Computed values

We ran vdW-DF2 on Ga substituting for Si (site 5 of 5) in W3Si5C8 [Cm] (1 in 10) (remark: doubtful: it includes the strain energy of another functional's geometry) and found that its ΔE_sub is 1.2 eV.